* R-3m KNdS2(10-14) on C2/m Ga2O3(100): r2SCAN+rVV10 work of separation W_sep 0.485 J/m², minimum interfacial distance 2.44 angstrom, interface dipole potential -0.805 eV
* Ge2Zr in Cmcm, no. 63: DFT-r2SCAN r2SCAN work of adhesion to Zn(0001) 1.10 J/m², interface energy γ_int with the (0001) face of zinc from r²SCAN 0.58 J/m², wetting ratio Wad/2γ with Zn(0001) (r²SCAN) 1.419
* I4/mmm Sr2TiO4(110) on Ibam Ba2ZnSb2(010): r2SCAN+rVV10 with HSE06 band edges VBM of Sr2TiO4 relative to Ba2ZnSb2 -3.32 eV, CBM of Sr2TiO4 relative to Ba2ZnSb2 -0.396 eV
* F-43m AlSb (110)/P4/nmm LaCuOSe (100) interface: r2SCAN+rVV10 work of separation W_sep 0.654 J/m², minimum interfacial distance 1.79 angstrom, interface dipole potential 1.53 eV
* C2/c Y2MoO6(010) on C2/c BiVO4(010): r2SCAN+rVV10 with HSE06 band edges VBM of Y2MoO6 relative to BiVO4 -0.290 eV, CBM of Y2MoO6 relative to BiVO4 -0.0974 eV
* I41/a CaZnF4 (101)/Pnma YCuS2 (100) interface: r2SCAN+rVV10 work of separation W_sep 1.25 J/m², minimum interfacial distance 2.08 angstrom, interface dipole potential -0.815 eV
* Fm-3m AgCl (100) deposited on P21/c Bi2O3 (10-1): r2SCAN+rVV10 with HSE06 band edges VBM of AgCl relative to Bi2O3 -0.0243 eV, CBM of AgCl relative to Bi2O3 -0.725 eV
* P63/mmc Pm(0001) on P-3m1 SnS2(0001): r2SCAN+rVV10 (remark: this method failed a lab check: work of separation) work of separation W_sep 3.45 J/m²
* Pm-3m HfIr3 (100)/C2/m Lu2Si2O7 (110) interface: r2SCAN+rVV10 with HSE06 band edges (remark: this method failed a lab check: a barrier's change between two metals on one substrate) electron Schottky barrier 1.99 eV, hole Schottky barrier 4.73 eV
* pyrochlore Hf2O7Y2: G0W0@r2SCAN (with r2SCAN's spin-orbit coupling added) calculated minimum direct gap minus fundamental gap from G0W0 with spin-orbit coupling 0.00 eV
* ordered Mg0.5Zn0.5S in P-4m2, no. 115: DFT-r2SCAN bulk modulus K 68 GPa
* R-3m Sb (0001)/I41/a CaWO4 (001) interface: r2SCAN+rVV10 minimum interfacial distance 3.17 angstrom, interface dipole potential -0.187 eV